Simulation summary

Within DFT-LDA, the (11-20) surface of Co2PdNi4 (space group R-3m) (6.3 Å film) is found to have a workfunction of 4.47 eV.
A (1 1 0) slab of Ag1 Ca2 Y1 (space group P4mm) (film 10.3 angstroms in thickness) was studied in r²SCAN, where its workfunction equals 2.92 eV.
Within vdW-DF2, a (0 0 1) slab of Ir2 La4 Rh1 (space group C2/m) (film 12.6 angstroms in thickness) is found to have a workfunction of 2.30 eV.
A (110) film of Y2PtIn (about 10 Å thick (on the ordered crystal's own axes), with Cd for the outermost In) was studied in rev-vdW-DF2, where its workfunction equals 3.50 eV.